Simulation summary

* Cu4In3GaO8 (P2/m), +3% uniaxial strain along [100], other dimensions held: PBEsol energy relative to the unstrained structure 6.165 meV per atom, stress along the uniaxial loading direction (positive for tension) 5.308 GPa
* Ag5Pd3 (I4/mmm): EAM (force field) (remark: without LO-TO splitting) highest optical phonon frequency at Γ 201 1/cm